| crystal | system | theory | remark | shortest distance from the molecule's O to the surface's Hf [Å] | shortest distance from the molecule's Ru to the surface's N [Å] | shortest distance from the molecule's O to the surface's H [Å] | elongation of the molecule's most stretched Ru-O bond on adsorption [%] | net Bader charge of the adsorbed molecule [e] |
|---|---|---|---|---|---|---|---|---|
| aminated monoclinic HfO₂(001) with 3.8 × 10¹⁴ cm⁻² bridging NH₂ and 3.8 × 10¹⁴ cm⁻² bridging OH | RuO4 adsorbed, 1.06 nm² supercell | r2SCAN+rVV10 | includes a rearrangement of the surface; the slab has a lower form | 2.22 | 2.15 | 2.21 | 10 | -0.54 |